Pd7Y (Fm-3m), Vac_Pd (q = 0) center (next to 10 Pd and 2 Y), 32-atom simulation cell by r2SCAN -> electronic density of states near the Fermi level (within about 0.4 eV) 0.978 states/eV per atom
Hf2Si (I4/mcm), Ag_Hf center, sublattice concentration 1/16 by r2SCAN -> electronic density of states near the Fermi level (within about 0.4 eV) 0.527 states/eV per atom
Al5InSr4Ba (P-6m2), Ga_Al center (3-fold site), sublattice concentration 1/20 by HISS -> electronic density of states near the Fermi level (within about 0.4 eV) 0.490 states/eV per atom
AlCu2Sc (Fm-3m) by PBEsol -> electronic density of states near the Fermi level (within about 0.4 eV) 0.395 states/eV per atom
Pt2Hf2Se5Te3 (Pm) by PBEsol -> electronic density of states near the Fermi level (within about 0.4 eV) 0.251 states/eV per atom
Ba2AgZn3Sb4 (C222), Ge substituting for Sb (site 1 of 3), 1 in 12 by HISS (remark: doubtful) -> electronic density of states near the Fermi level (within about 0.4 eV) 0.161 states/eV per atom
Os7Yb4Ge6 (Im-3m) by HSEsol -> electronic density of states near the Fermi level (within about 0.4 eV) 0.569 states/eV per atom
Ti3CuAl2 (P2/m) by HSE06 -> electronic density of states near the Fermi level (within about 0.4 eV) 0.676 states/eV per atom
InZnLa (P63mc), Ge_In center, sublattice concentration 1/8 by HSE06 -> electronic density of states near the Fermi level (within about 0.4 eV) 0.329 states/eV per atom
Zn2Cu2Ca3Sb4 (P-3m1), Vac_Cu (q = 0) center, 44-atom simulation cell by TASK -> electronic density of states near the Fermi level (within about 0.4 eV) 0.090 states/eV per atom
TaZrHfSe6 (P3m1), Bi_Ta center, sublattice concentration 1/4 by HSE06+D3(BJ) -> electronic density of states near the Fermi level (within about 0.4 eV) 0.163 states/eV per atom
Al4IrCaSi2 (P4/mmm) by SG4 -> electronic density of states near the Fermi level (within about 0.4 eV) 0.224 states/eV per atom